DFT results

[HSE06 ΔSCF on r2SCAN+rVV10 geometries] bare, unpassivated (101) surface of the anatase polymorph of TiO2, surface Ti atom (bonded to 5 O, and to S of the adsorbate; 0.7 Å below the adsorbate-free surface's top heavy atom) beside intact adsorbed H2S, coverage 0.86 × 10¹⁴ cm⁻² (remark: its lab check passed, but had no case like this; less sure for a transition metal in a compound): EB(Ti 2p3/2) − EB(substrate Ti 2p3/2) = -0.13 eV
[r2SCAN ΔSCF on r2SCAN+rVV10 geometries] bare C54-TiSi2(001), surface Ti atom (bonded to 6 Si, and to C of the adsorbate; 0.1 Å below the adsorbate-free surface's top heavy atom; one of 2 alike) beside reacted CF (split into C (on Si and Ti) and F (on Ti)), coverage 0.64 per nm² (remark: its lab check passed, but had no case like this; the thin slab distorts; the surface is metastable, as it has a lower form; other products may be lower): EB(Ti 2p3/2) − EB(substrate Ti 2p3/2) = 0.48 eV, Ti 2p3/2 BE shift from the substrate line (initial-state part only) = 0.81 eV, final-state contribution to the Ti 2p3/2 core-level shift relative to the substrate peak = -0.33 eV
[r2SCAN ΔSCF on r2SCAN+rVV10 geometries] bare TiN(100) surface, surface Ti atom (bonded to 5 N, and to Al of the adsorbate; 0.1 Å below the adsorbate-free surface's top heavy atom) beside the adsorbed product of the step AlEt3 → AlEt2* + Et*, coverage 0.86 × 10¹⁴ cm⁻² (remark: its lab check passed, but had no case like this; the product may have lower forms): EB(Ti 2p3/2) − EB(substrate Ti 2p3/2) = -0.09 eV, Ti 2p3/2 BE shift from the substrate line (initial-state part only) = -0.21 eV, final-state contribution to the Ti 2p3/2 core-level shift relative to the substrate peak = 0.12 eV